Calculated properties

r2SCAN on HSE06 geometries run on quartz (silicon(IV) oxide) (space group P3₂21), complex formed by a substitutional C impurity at the O site and the Na interstitial, charge 0, spin 1/2, about C1 symmetry, nucleus: Si with 3 O at 1.60 to 1.65 Å and 1 C at 1.85 Å, part of the defect, 1.85 Å from the atom with the most spin finished: site spin magnetisation (Voronoi-cell integration) = 0.011 electrons
DFT-LDA run on polar Pca2₁ phase of HfO₂ with 3.12 cat.% Mg and compensating vacancies on 1.56% of O sites, epitaxially strained to the (001) plane of the polar phase at +2% biaxial strain, in its own lowest-energy orientation, single Hf₃₁MgO₆₃ SQS (remark: not checked against measurements) finished: total energy difference with respect to the Pca2_1 ferroelectric film = -14.3 meV per formula unit
r2SCAN with semicore states run on amorphous In-Ga-Zn oxide (In:Ga:Zn = 1:1:4), Zn atom (bonded to 4 O at 1.93 to 2.05 Å), defect-free, quenched sample 5 (remark: such values missed their lab check; a learned potential made the glass) finished: nuclear quadrupole coupling constant C_Q of ⁶⁷Zn = 26.1 MHz
PBEsol on r2SCAN geometries run on ruthenium monoaluminide (space group Pm-3m), Ta substituting for Ru at the unstable stacking fault for [001] slip on the (110) plane (remark: not checked against measurements; the straight path's top, though a path that relaxes sideways is lower) finished: segregation energy E_seg on the site near the fault with the lowest r2SCAN energy, which this method does not place lowest, negative when bound = -0.128 eV
r2SCAN+rVV10 run on amorphous-phase La₂Si₂O₇, reaction La-O + CH3OH → La-OCH3 + H-O of one molecule with one La-O bond, at one 2.16 Å bond picked for a low transition state and for a low product, with the attacked La bonded to 6 O, and the leaving O to 3 La at angles of 127° and 138° to the bond, in the product (remark: a learned potential made the glass; other bonds change too; the attacked bond doesn't fully break) finished: distance between the attacked La and the leaving O = 2.36 Å, d(La–O) between the attacked atom and the O from the molecule = 2.36 Å, internuclear distance r from the transferred H to the O of the attacking molecule = 2.73 Å, interatomic distance between the departing O and the migrating H = 0.98 Å
ωB97M-V/C-PCM//B3LYP-D4 run on the aqueous cleavage of the W-O bond of WO2(OH)-OWO2OH (a cluster model of WO3) by acid hydrolysis with H3O⁺, no further explicit waters, etchant at 1 mol/L, hydrolysis (remark: this method missed its lab check; includes the metal's uptake of water; the metal may hold too few waters; with so few waters the separated reactants lie too high, so the etchant seems too reactive; forms with a further bridge, which can be much lower, were left out) finished: G(reactant complex) − G(separated reactants) at 25 °C = -7.8 kJ/mol, relative Gibbs energy of the post-reaction complex (25 °C, separated reactants as zero) = 67.0 kJ/mol
r2SCAN+rVV10 on rescaled rev-vdW-DF2 geometries run on TiN(100) surface with one N atom 4.3 Å below it replaced by Ir (remark: the same calculation in rev-vdW-DF2 missed its lab check on pure metals) finished: E_subst(Ir_N) relative to Ir(s) and NH₃(g) − 3/2 H₂ = 7.28 eV
rev-vdW-DF2 run on step Si₃H₈* + F* → SiH₃SiH₂SiH₂* + HF* on Si-terminated NbSi₂(10-12) at a pre-existing F coverage of 16.3 per nm², 1.53 nm² of surface per periodic cell (remark: the layer has a lower arrangement that the search missed; the surface itself rearranges; the layer rearranges into a lower form than its reference; may include a further rebuilding of the surface) finished: length of the breaking Si-H bond in the transition state = 1.96 Å, H-F bond length in the transition state (forming bond) = 1.15 Å, ν‡ (magnitude of the imaginary frequency, fixed slab) = 468 cm-1, Bader charge on the adsorbate in the transition state (net) = -0.05 e, ZPE(TS) − ZPE(reactant state) = -0.07 eV